{"formula": "monoclinic ZrO₂(001) surface", "sg": "P2₁/c, No. 14", "case": "t_film = 5.3 Å", "xc": "LDA", "remark": "doubtful: the cells may differ in a second way, such as a distortion that only some of them made, so their differences needn't come from the stated change", "ionization potential [eV]": 7.4}
{"formula": "Li₂Fe₂PAs", "sg": "Cmm2, No. 35", "case": "neutral Fe on the Li site (Fe_{Li}) (next to 1 As, 4 Fe and 4 P), +1% biaxial strain in the (110) plane, 24-atom supercell", "xc": "PBEsol", "density of states within about 0.4 eV of the Fermi level [states/eV per atom]": 0.614, "spin polarisation near the Fermi level [%]": -32.60, "net spin moment of the cell [μB]": 4.852, "largest spin moment on one atom [μB]": 2.675}
{"formula": "In₂GeSiO₇", "sg": "Cm, No. 8", "xc": "PBE", "remark": "doubtful", "hole mass (harmonic mean over directions) [m_e]": 2.485}
{"formula": "ZnSn₂O₃", "sg": "Cm, No. 8", "xc": "PBE", "volume [Å³/atom]": 17}
{"formula": "Pb4SiGe", "sg": "P4/mmm", "case": "(101) surface, 4.1 Å film", "xc": "PBE", "remark": "doubtful", "work function [eV]": 3.8}
{"formula": "LiCuTi₄S₈", "sg": "F4̄3m, No. 216", "xc": "PBEsol", "formation energy [eV/atom]": -1.3}
{"formula": "chalcopyrite MgSiP₂", "sg": "I4̄2d, No. 122", "case": "neutral Si on the P site (Si_{P}), supercell size: 32 atoms", "xc": "PBE", "mean outward shift of the defect site's first shell of neighbours [Å]": 0.077, "largest shift of a host atom [Å]": 0.136}
{"formula": "Zn₂Ga₃AlO₈", "sg": "R3̄m, No. 166", "case": "neutral Al on the Zn site (Al_{Zn}), pure-element reservoirs, 28-atom supercell", "xc": "RPBE", "remark": "doubtful: it includes the strain energy of another functional's geometry", "formation energy [eV]": -0.7}
{"formula": "reidite (ZrSiO₄)", "sg": "I4₁/a, No. 88", "xc": "HSE06", "calculated widest gap near the Fermi level [eV]": 5.943, "calculated gap between filled and empty levels [eV]": 5.943, "experiment": "ZrSiO4 (amorphous): band gap 6.0 eV"}
{"formula": "cubic Laves phase ZrMo₂", "case": "neutral Zr vacancy defect (v_{Zr}), supercell size: 24 atoms, chemical potential limit: Zr-rich", "xc": "PET-MAD-S 1.6 (machine-learned potential)", "formation energy [eV]": 4.3}
{"formula": "L12 Fe₃Pt(111) surface", "case": "t_film = 4.2 Å", "xc": "WC", "density of states within about 0.2 eV of the Fermi level [states/eV per atom]": 1.263, "spin polarisation near the Fermi level [%]": -61.38, "largest spin moment on one atom [μB]": 2.802}
{"formula": "InAlN2", "sg": "Pna21", "case": "(010) surface, 13.3 Å film", "xc": "r2SCAN", "remark": "doubtful: it includes the strain energy of another functional's geometry", "surface energy [J/m2]": 2.0}